First-principles data

1. rhombohedral strontium cyanamide (11-20)/orthorhombic dicalcium silicide (100): r2SCAN+rVV10 with HSE06 band edges valence band offset (SrCN2 relative to Ca2Si) -3.13 eV, conduction band offset (SrCN2 relative to Ca2Si) 0.60 eV
2. film of rhenium trioxide on gallium nitride (000-1): r2SCAN with HSE06 band edges (remark: this method failed its lab check) ΦBn 2.90 eV, ΦBp 0.25 eV
3. film of vanadium on zinc oxide (0001): r²SCAN interface energy per unit area -2.47 J/m2
4. tetragonal tin dioxide (101) covered by wurtzite-derived Mg2PN3 (100): r2SCAN+rVV10 work of separation 2.57 J/m2, shortest distance across the interface 1.90 Å, interfacial dipole shift -3.07 eV